DFT results

We ran HSE06 hybrid DFT on TlSn2Br5 [Pna21] and found that its assured hole density-of-states effective mass (HSE06) is 1.82 m₀.